At the r2SCAN+U ΔSCF, scaled to measurement level, LiGdO<sub>2</sub> (Pnma) shows an estimated energy of Ce³⁺'s lowest 4f-5d absorption of 2.76 eV.